Formula; Space group; System; Theory; Remark; Theoretical band gap without the fault [eV]
CdTe; F-43m, cubic; APB on (110), laterally shifted from the ideal geometry, 3% out-of-plane compression, constant-stress work term included, 30 Å between periodic faults; r²SCAN; not checked against measurements; 1.157